r2SCAN-D4//ωB97X-D3(BJ) gives the gas-phase dissociation Zr(OMe)4(CO) → Zr(OMe)3(CO) + OCH3 (remark: not checked against measurements) a ΔE_diss(0 K) of 3.94 eV.